First-principles data

compound; symmetry; system; theory; remark; result
wet-etch reaction in which aqueous NH2O⁻ breaks the Si-Si bond of silicon modeled as a Si(SiH3)2F-SiH3 cluster; -; explicit solvation by 3 further H2O, 1 mol dm⁻³ etchant, by an associative mechanism; ωB97M-V/C-PCM//B3LYP-D4; "this method missed its lab check; the change with temperature is unreliable; rough, as its top isn't a saddle"; log10(k_Eyring/s⁻¹) per bond at 80 °C with 1 mol/L etchant 1.8
rutile GeO2; -; iridium-on-germanium substitution, charge 0, spin 1/2, about D2h symmetry; PBEsol on HSE06 geometries; -; "total net spin on germanium atoms 0.00 electrons; total net spin on iridium atoms 0.59 electrons; total net spin on oxygen atoms 0.42 electrons"
amorphous phase of In-Ga-Zn-O with 1:4:1 cation stoichiometry; -; "O atom (bonded to 3 Ga; 3.46 Å from the defect) at an O vacancy (charge +2; the missing O was bonded to 2 Ga and 1 Zn; nearest metals Ga at 1.6 Å, Ga at 2.4 Å, Zn at 2.7 Å, Ga at 3.0 Å and Ga at 3.5 Å)"; DFT (r2SCAN); "not checked against measurements; a learned potential made the glass; includes a lasting rearrangement of the glass; without the cell's charged background, about 0.2 eV higher per unit of positive charge; with the core hole its sign may differ"; "O 1s binding energy shift in the initial-state approximation, relative to the O mean in the pristine film 0.63 eV; change in the atom's initial-state O 1s binding energy on introducing the defect 0.17 eV"
monoclinic ZrO2; -; technetium-on-zirconium substitution, charge -1, spin 1, about C1 symmetry, nucleus: Zr with 7 O at 2.05 to 2.27 Å, 3.18 Å from the atom with the most spin; PBEsol on HSE06 geometries; "hardly checked against measurements for such a metal; the isotropic part lacks core polarization"; axial hyperfine parameter b of ⁹¹Zr (defined by A∥ = a + 2b) -0.52 MHz
Al(CH3CH(CH2)CH3)3* → Al(CH3CH(CH2)CH3)2* + CH3CH(CH2)CH3* at the Al-terminated RuAl (100) surface; -; -; r²SCAN+rVV10//rev-vdW-DF2; the same calculation in rev-vdW-DF2 missed its lab check; transition-state energy relative to the adsorbed reactant 1.01 eV
a bilayer of GaSe-type GaInSe2 (Se-Ga-In-Se from the bottom) on ZrSe2 in AbC BccB stacking; -; sites lettered from the bottom, anions in capitals, strained to a common lattice; rev-vdW-DF2 with spin-orbit coupling; not checked against measurements; "VB edge position at Γ relative to E_vac on the upper side -5.943 eV; proportion of the valence-band-edge state localised in layer 1 from the bottom 1 %; proportion of the valence-band-edge state localised in layer 2 from the bottom 99 %; EC(M) − E_vac,top -5.524 eV; wavefunction weight on layer 1 from the bottom at the conduction band edge Ec 99 %; wavefunction weight on layer 2 from the bottom at the conduction band edge Ec 1 %"
(110) ZnF2 surface; -; ligand transfer F* + Hacac → acac* + HF, which hands acac to a top Zn atom (originally bonded to 5 F), lateral cell area of 1.65 nm²; ωB97M-V//r²SCAN+rVV10; "r2SCAN+rVV10 missed its lab check on barriers; a lower path may exist; the product has a lower form"; overall barrier height with desorption, max(Ej − Ei) for state j after state i 1.74 eV
HfO2(-111) (monoclinic), bare then modified, O ⟶ 2 Cl at 5.3 nm⁻²; -; recoil ejection of HfCl2 from the surface, outward-normal kick to the whole HfCl2 group incl. shared ligands, 4 Hf-O and 2 Cl-Hf bonds to the surface, Hf 5.73 Å below the highest atom, 1.31 nm² cell, 0 K, one trajectory, 19.99 eV recoil, departing fragment = kicked atoms plus ligands that stayed on them, minus any that broke away; r²SCAN molecular dynamics; may be off, as the trajectory didn't conserve energy well; "restoring force on the departing fragment at 14.58 fs 7.10 eV/Å; restoring force on the departing fragment at 29.61 fs 6.58 eV/Å; restoring force on the departing fragment at 45.84 fs 4.73 eV/Å; restoring force on the departing fragment at 63.32 fs 3.30 eV/Å; restoring force on the departing fragment at 81.05 fs 4.47 eV/Å; restoring force on the departing fragment at 105.89 fs 3.92 eV/Å"
NiSi2; Fm-3m, no. 225; V_Ni-V_Si divacancy; RPBE; "not checked against measurements; which defect holds an off-stoichiometry is unsure"; pair binding energy for Si vacancy and Ni vacancy (positive if bound) 0.09 eV
Zn2SnO4; P4122; interstitial Co, with the pure elements as reservoirs; r²SCAN with HSE06 band edges; "a lower state may be missing; the guest may have taken a host atom's site; not checked against measurements"; "defect formation energy E^f for a mid-gap Fermi level -0.31 eV; defect charge state q (EF at midgap) 3 e"
WOCl3···GeH3Cl product complex formed by gas-phase abstraction from WOCl4 by GeH3; -; in the doublet electronic state; ωB97X-D3(BJ); -; "r_W–Cl (bond cleaved in the reaction) 2.58 Å; Mayer bond order of the W–Cl bond broken in the reaction 0.40; Ge-Cl internuclear distance for the bond formed in going from reactants to products 2.22 Å; Mayer bond order of the Ge–Cl bond formed in the reaction 0.79"
ZrSiO4; I41/amd; N on O's site, net spin 0 μB at charge +5 and 1 μB at charge +4, in a metastable form at charge +4; HISS; "it has rearranged away from the named sites; the same atoms are lower as another defect; an unsure charge correction; one vibration describes it poorly; such values missed their lab check"; "S (q = +5, from the q = +4 geometry) 55; effective phonon energy ħΩ in charge state +5, along the +5/+4 configuration coordinate 69 meV; S (q = +4, from the q = +5 geometry) 8.1; effective phonon energy ħΩ in charge state +4, along the +5/+4 configuration coordinate 63 meV; free-to-bound emission linewidth at 0 K (electron capture in charge state +5) 0.41 eV"